polar orthorhombic (Pca21) ZrO₂ with La on 6.25% of the cation sites and W on 3.12% of the cation sites, stress-free, Zr₂₉La₂WO₆₄ SQS supercell, one configuration by LDA (remark: not checked against measurements) -> orientationally averaged ε_∞ 5.55
first transition state in the aqueous oxidation of the Si-Si bond of Si(OH)-Si at a corner of a ten-atom cage cut from silicon and capped with H, as on a (111) face (a cluster model of silicon) by HO2⁻, 3 further explicit waters, etchant at 1 mol/L, multistep oxidation; at this point: Si-O forms by ωB97M-V/SMD//B3LYP-D4 -> Wiberg bond index (WBI) for the Si-Si bond to the departing group 0.85, central Si atomic charge (IAO) 0.62 e, partial charge on the leaving silicon from intrinsic atomic orbital analysis 0.11 e, forming-bond Si–O Wiberg index 0.15